First-principles data

## Mo3Ti3Sb2 in R32
HSE06 results
theoretical band gap: 0.00 eV

## InTl2H3F6 in C2/m
PET-MAD-S 1.6 (machine-learned potential) results
volume: 19.1 Å³ per atom

## YLa3O8 in Cm, constrained to the YLu3O8 lattice
LDA results
theoretical band gap: 3.30 eV

## HfNbWAl9 in Fmm2
HSE06 results
formation energy: -0.37 eV per atom

## Lu2B2O4SeS in Cm
r²SCAN results
density: 5.066 g/cm³
mean distance to the nearest neighbour: 1.791 Å
lattice constant a: 16.15 Å
lattice constant b: 5.390 Å
lattice constant c: 4.117 Å
β of the conventional cell: 90.13 °

## HgCu2SiSTe3 in Cm
LDA results
remark: doubtful: it includes the strain energy of another functional's geometry
formation energy: -0.13 eV per atom

## HfTeH2 in Pmn2_1
MACE-MPA-0 (machine-learned potential) results
formation energy: -0.58 eV per atom

## Ir2Li in Fd-3m
MACE-MPA-0 (machine-learned potential) results
remark: without LO-TO splitting
highest zone-center phonon: 221 cm⁻¹

## TiZrHfS6 in Cm
rVV10 results
remark: doubtful
electron effective mass: 0.78 electron masses

## LaIrGe3 in I4mm
N12 results
formation energy: -0.82 eV per atom

## AlSc3C in P6_3/mmc
PBEsol results
formation energy: -0.52 eV per atom

## ordered Hf0.75Zr0.25N in P4/mmm
SCAN results
formation energy: -1.97 eV per atom